With rev-vdW-DF2//r²SCAN+rVV10, we obtain for the reaction MoOF4 → MoOF3* + F* (opening one of the surface's Si-N bonds) on amorphous Si3N4 with 4.3 NH2 and 4.3 NH per nm² (1.16 nm² cell) (remark: r2SCAN+rVV10 missed its lab check on barriers; an electron probably moves on adsorption; its edge-sharing tetrahedra may be unusually reactive; one patch of a glass that a learned potential made; the slab has a lower form) a ΔE‡ (from the adsorbed state) of 0.67 eV.
Calculations on loss of SH from gas-phase B(SH)₃⁺ to form B(SH)₂⁺ with ωB97M-V//ωB97X-D3(BJ) (remark: not checked against measurements) yield a D(0 K) of 1.55 eV.
With rev-vdW-DF2//r²SCAN+rVV10, we obtain for Me2O adsorbed on α-cristobalite SiO2(101) with 4.9 single silanols per nm² (coverage 0.61 per nm², intact) (remark: the same calculation in r2SCAN+rVV10 missed its lab check) an adsorption energy (negative if bound) of -0.62 eV.
With r²SCAN+rVV10, we obtain for a 2D Ga₂S₃ monolayer of the α-In₂Se₃ structure type (at +2% biaxial strain, relaxed from a polar start, fourfold metal below and sixfold above) (remark: not checked against measurements) a shortest gallium–sulfur distance for 4-coordinate gallium of 2.19 Å, a largest Ga-S separation within the 4-atom coordination shell of Ga of 2.34 Å, a shortest gallium–sulfur distance for 6-coordinate gallium of 2.39 Å and a largest Ga-S separation within the 6-atom coordination shell of Ga of 2.61 Å.
With ωB97M-V without VV10//ωB97X-D3(BJ), we obtain for gaseous CrS3 (name: chromium trisulfide) (remark: spin-contaminated) a permanent electric dipole moment of 0.75 D.
Calculations on gaseous AsH2Cl (name: chloroarsine) with ωB97M-V//ωB97X-D3(BJ) yield an As 4p weight in the hole orbital created by vertical ionization of 40 %, a Cl 3p weight in the hole orbital created by vertical ionization of 37 %, an As 4s weight in the hole orbital created by vertical ionization of 12 %, a H 1s weight in the hole orbital created by vertical ionization of 10 % and an rms radius of the hole orbital for vertical ionization of 1.8 Å.
Calculations on oxygen vacancy near the a-SiO₂/a-InGaZnO₄ interface (model 2) (4.2 Å into the amorphous InGaZnO4 from interface 1, at a site bonded to 3 Ga) with HISS (remark: one site in one model; includes a wider rearrangement of the stack; not converged with the cell's size; a lower structure may be missing; the same calculation in HSE06 missed its lab check) yield an effective correlation energy U_eff at charge state +1 of -1.19 eV.
Calculations on an As dangling bond (backed by one Al, one Ga and one In) near the interface of Al₂O₃ on As-terminated In₀.₅Ga₀.₅As(001) (1.1 Å into the In0.5Ga0.5As from interface 1, the upper As-terminated (001) face of In0.5Ga0.5As against Al2O3, total charge 0, reaction: among the atoms of As• + H2O, a step that breaks O-H and forms As-H) with HSE06 + transition-state theory with a kT/h prefactor (remark: one path at one site in one model; a more direct path may be much lower; may include a change elsewhere in the stack; not checked against measurements) yield a lg(kf/s⁻¹), ZPE-corrected, at 125 °C of 9.1 and a lg(kf/s⁻¹), ZPE-corrected, at 400 °C of 10.9.
Calculations on the fcc Cu(111) / 4 atomic planes of fcc Rh(111) / fcc Cu(111) junction (listed from the bottom up, strained by up to 3.9%, close-packed rows parallel, the two leads aligned) with LAK + Landauer transport (remark: the same calculation in r2SCAN missed its lab check on sharp joins of pure metals; an idealized interface) yield a RA product of 0.257 fΩ m², an average reflection probability R of 22.2 % and a Landauer conductance per unit area of 0.8627 ×10¹⁵ S/m².
Calculations on an O atom (bonded to 3 In; 3.62 Å from the defect) at interstitial H (charge +1; as a hydroxyl; nearest metals In at 2.5 Å, In at 2.7 Å, Ga at 2.7 Å, In at 2.8 Å and In at 2.9 Å) in amorphous In-Ga-Zn oxide (In:Ga:Zn = 10:1:1) with LAK on r²SCAN geometries (remark: such values missed their lab check; a learned potential made the glass; includes a lasting rearrangement of the glass) yield an oxygen-17 quadrupolar coupling C_Q of 3.26 MHz.
With HSE06 on r²SCAN geometries, we obtain for an O atom (bonded to 1 In, 1 Ga and 1 Zn at 1.83 to 2.22 Å) in In-Ga-Zn oxide (amorphous, 3:2:1 metal atomic ratio) (defect-free, quenched sample 1) (remark: such values missed their lab check; a learned potential made the glass) an oxygen-17 quadrupolar coupling C_Q of 5.83 MHz.
Calculations on interstitial F next to interstitial H in wurtzite GaN (P63mc) (charge 0, Cs symmetry, local vibrational mode: the 5th highest of 8, mostly of atoms other than the defect's H and F) with r2SCAN (remark: may lie within the host's longitudinal optical band) yield a KE(N)/KE(mode) for N at 2.42 Å from defect F (higher ratio of 2 such atoms) of 0.34, a kinetic energy distribution (KED) fraction for the more weakly contributing of 2 N atoms located 2.42 Å from the defect F of 0.32, a fractional contribution to the kinetic energy of the mode from one nitrogen atom located 1.01 Å from the defect hydrogen of 0.08 and a mode kinetic energy fraction on the defect F of 0.03.
Calculations on an In atom (with a share of the trapped electrons; neighbours O at 2.11, 2.19, 2.34 and 2.43 Å; H at 2.22 Å; nearest metal Ga at 2.60 Å; 2.13 Å from the defect) at an O vacancy holding one H (charge -1; as H on metal; the missing O was bonded to 1 In, 1 Ga and 1 Zn; nearest metals Ga at 1.7 Å, In at 2.1 Å, Zn at 2.5 Å, Ga at 2.9 Å and Ga at 3.1 Å) in amorphous In-Ga-Zn oxide (In:Ga:Zn = 1:2:1) with HSE06 ΔSCF on r²SCAN geometries (remark: not checked against measurements; a learned potential made the glass; it may ionize in a larger cell; metals trap two of the electrons, and in HSE06 such forms are almost never as stable as charge +1; without the cell's charged background, about 0.2 eV higher per unit of positive charge) yield an In 3d BE shift vs. mean In BE of the defect-free film of -0.69 eV.
With PBEsol, we obtain for one Ru adatom on strained Ti(0001) (εxx = εyy = +3%) an adatom–Ti bond length (shortest) at the most stable site of 2.32 Å, a height h at the preferred adsorption site, above the top atom of the clean surface of 1.53 Å and a Hirshfeld spin moment (absolute value) of the adsorbed atom at its global-minimum adsorption site of 0.01 Bohr magnetons.
Calculations on the gas-phase ligand exchange NbCl5 + SiH3N(CH3)2 → Nb(N(CH3)2)Cl4 + SiH3Cl with transition-state theory with Eckart tunneling on r²SCAN-D4//ωB97X-D3(BJ) (remark: not checked against measurements) yield a decadic logarithm of the reaction rate constant in cm³ per molecule per second at 100 °C in the high-pressure limit of -20.0, a decadic logarithm of the reaction rate constant in cm³ per molecule per second at 200 °C in the high-pressure limit of -19.2, a decadic logarithm of the reaction rate constant in cm³ per molecule per second at 300 °C in the high-pressure limit of -18.6 and a decadic logarithm of the reaction rate constant in cm³ per molecule per second at 400 °C in the high-pressure limit of -18.1.
Calculations on the reaction CoOI₂(g) → CoI₂(g) + O(g) with PBE0-D3(BJ)//ωB97X-D3(BJ) (remark: not checked against measurements; a ground state's spin is unsure; an electronic state is unsure) yield a 0 K bond dissociation energy of 1.87 eV.
With r²SCAN+rVV10, we obtain for the etch step *WO2Cl + *Cl → WO2Cl2(g) (the W is an adatom, and takes Cl from the terrace) on W(110) with a terrace Cl coverage of 0.9 nm⁻² (1.13 nm² cell) (remark: not checked against measurements; a higher saddle may lie on the way) a ΔE‡ from an intermediate of 0.83 eV, a reverse activation energy from an intermediate of 0.25 eV and an overall activation barrier including product desorption (maximum energy increase from any state to a subsequent one) of 5.33 eV.
Calculations on an O atom (bonded to 1 In and 3 Zn; 2.84 Å from the defect) at an O vacancy (charge 0; the missing O was bonded to 4 Zn; nearest metals Zn at 1.7 Å, Zn at 1.9 Å, Zn at 2.1 Å, Zn at 2.8 Å and Zn at 2.9 Å) in amorphous In-Zn-O with In:Zn = 1:5 with HSE06 on r²SCAN geometries (remark: such values missed their lab check; a learned potential made the glass; it may ionize in a larger cell) yield an oxygen-17 quadrupolar coupling C_Q of -1.36 MHz.
With DD-PBE0, we obtain for F on O's site in amorphous In-Zn oxide (In:Zn = 1:1) (at an O site originally bonded to Zn at 1.86 Å, Zn at 1.88 Å, In at 2.07 Å) (remark: a learned potential made the glass; not checked against measurements; one site in one model) an energy of reaction of ½F₂ with the oxygen vacancy of charge 0 to give a filled site of charge +1 (Fermi level at the bottom of the conduction band, negative if energetically favourable) of -3.76 eV and an energy of reaction of ½F₂ with the oxygen vacancy of charge +2 to give a filled site of charge +1 (Fermi level at the bottom of the conduction band, negative if energetically favourable) of -5.18 eV.
Calculations on TiBr3 adsorbed on Al-terminated γ-TiAl(110) with optB88-vdW//rev-vdW-DF2 (remark: the same calculation in rev-vdW-DF2 missed its lab check) yield an adsorption energy E_ads (negative = bound) of -2.82 eV and a ΔEf (vs. Ti(s), HBr(g), H₂(g)) of -5.80 eV.
Calculations on neutral aqueous hydrolysis of GeH₂(SiH₃)–SiH₃ (a cluster mimicking SiGe) at the Ge–Si bond (3 further explicit waters, in pure water, direct path with no adduct) with ωB97M-V/C-PCM//B3LYP-D4 (remark: this method missed its lab check) yield a complexation free energy at 25 °C (reactant complex minus separated reactants) of 30.5 kJ mol⁻¹, a free energy of TS1 (forming Ge-O, breaking Ge-Si) relative to isolated reactants at 25 °C of 205.0 kJ mol⁻¹, a relative Gibbs energy ΔG of the intermediate (bond cleaved, incoming group bound to the central atom, 25 °C, separated reactants as zero) of 198.9 kJ mol⁻¹ and a Gibbs free energy of the product complex relative to the separated reactants at 25 °C of 33.5 kJ mol⁻¹.
With PBE0-D3(BJ)/SMD//B3LYP-D4, we obtain for the aqueous cleavage of the Si-O bond of SiF3-OSi(OSiH3)3 (a cluster model of SiO2) by acid hydrolysis with H3O⁺ (3 further explicit waters, etchant at 1 mol/L, associative path) (remark: this method missed its lab check; in ωB97M-V/SMD it lies below a neighboring minimum, so is no barrier from that side; probably too high, as the hydronium must stay beside the bond) a Gibbs free energy of the second transition state (H transfer) relative to the separated reactants at 25 °C of 55.2 kJ mol⁻¹.
Calculations on one F atom replacing one O atom in a-InGaZnO₄ at a reduced density of 5.53 g/cm³ (at an O site originally bonded to In at 2.13 Å, In at 2.16 Å, In at 2.22 Å, In at 2.34 Å, Fermi level at the conduction band minimum, against ½F2 and ½O2) with HSE06 (relaxed in HSE06) (remark: a learned potential made the glass; not checked against measurements; one site in one model; the ion has left its site, so it's more like an interstitial near a neutral vacancy; includes a lasting rearrangement of the glass) yield an energy of formation for charge state -1 of -0.52 eV.
Calculations on an Ag(Ta) center in bcc Ta with PBEsol (remark: this method missed its lab check) yield a ΔEf at a hydrostatic volume change ΔV/V0 = -1.5% of -23 meV, a ΔEf at a hydrostatic volume change ΔV/V0 = +1.5% of 19 meV, an E_f(ε) − E_f(0) for biaxial strain ε = -2% in the (110) plane of -36 meV, an E_f(ε) − E_f(0) for biaxial strain ε = +2% in the (110) plane of 18 meV, a formation energy change ΔE_form (uniaxial stress ∥ [100], -1% strain) of -5 meV and a formation energy change ΔE_form (uniaxial stress ∥ [100], +1% strain) of 2 meV.